Simulation summary

Task: estimate the HSE result for a neutral vacancy on the oxygen sublattice in silver lead pyrophosphate (space group P1̄) (O-rich).
Answer: formation energy 3.51 eV

Task: estimate the HSE06 with spin-orbit coupling where it matters, averaged at 300 K, over all directions result for Ga12Al3BiP16 (space group I-43m) (carriers: holes).
Answer: mean hole mass in HSE06 1.30 mₑ

Task: estimate the r²SCAN result for Pt₆Cu₅As (space group C2/m).
Answer: magnetic moment 0.00 μB per atom

Task: estimate the r²SCAN result for a neutral Sr vacancy in SrAcRh (space group Pmmn).
Answer: change of the net moment by a vacancy 0.00 μB

Q: What does r²SCAN give for Mo3Ir (space group Pm-3n)?
A: The formation energy is -0.10 eV per atom.

Q: What does HSE06+D3 give for Cd2ZnSe3 (space group Imm2)?
A: The volume is 25.7 Å³ per atom.

Task: estimate the r²SCAN result for Zr₂CdAl (space group P4/mmm).
Answer: bulk modulus 102 GPa

Task: estimate the HSEsol result for K₁₆Bi₇GaCl₄₀ (space group Cm).
Answer: computed band gap 4.35 eV

Task: estimate the r²SCAN result for the (101̄0) face of YIr₃ (space group R3̄m).
Answer: surface energy 2.16 J/m²

Q: What does HSE06+D3 give for Al₂GeS (space group I4̄2d)?
A: The magnetic moment is 0.00 μB per atom.

Q: What does r²SCAN give for Al2SiTe (space group Pna21)?
A: The magnetic moment is 0.00 μB per atom.

Q: What does r²SCAN give for TcCo₅Ga₄ (space group P4/mmm)?
A: The formation energy is -0.12 eV per atom.